With revPBE, we obtain for HfNb2O6 in No. 21 an E_form of -2.5 eV per atom. Calculations on Li3TaNb2O9 in No. 65 with HSE06@PBE yield a theoretical energy gap of 3.7 eV. Calculations on 2H-CuInO2 in No. 194 with PBEsol yield a D_calc of 6.380 g/cm³, an average nearest-neighbor distance ⟨d_NN⟩ of 1.915 Å, an a-axis lattice constant of 3.310 Å, a unit-cell edge length c of 11.54 Å and an average nearest-neighbor distance at the 6-coordinate In site of 2.185 Å. Calculations on Be3ZnS2Se2 in No. 160 with PBEsol yield an average volume per atom of 17 Å³/atom. Calculations on CsCl-type CsAu (ε = +2% along [110], all other strain components zero) with B3LYP yield a theoretical minimum direct energy gap of 2.669 eV. With PBE, we obtain for ordered In0.5Al1.5O3 in No. 155 (under biaxial strain of -1% in the (0001) plane) a theoretical energy gap of 3.8 eV. Calculations on β1-K2ThF6 with r2SCAN yield a single-crystal elastic constant C33 of 135.6 GPa, a single-crystal elastic constant C44 of 17.59 GPa, a ν (Hill average) of 0.308, a polycrystalline P-wave velocity of 3.998 km s⁻¹, an aggregate shear-wave velocity V_S of 2.107 km s⁻¹ and an elastic Debye temperature θ_D of 279.3 K. Calculations on LaNbO4 in Cmmm (on the lattice of YNbO4) with r2SCAN yield an average nearest-neighbor distance ⟨d_NN⟩ of 1.991 Å and an average nearest-neighbor distance at the 6-coordinate La site of 2.283 Å. With PBE, we obtain for a freestanding sheet of Pb2NBr an in-plane ⟨Y_2D⟩ of 35.55 N/m. With PET-OMat-S (machine-learned potential), we obtain for Ru7Co in No. 229 (remark: without LO-TO splitting) an ω_max(Γ) of 209 cm-1. Calculations on Hf2TaNbC4 in No. 10 with PBEsol yield an average volume per atom of 12 Å³/atom. Calculations on TiGeO4 in Cmmm with PBE yield an incompressibility of 204 GPa.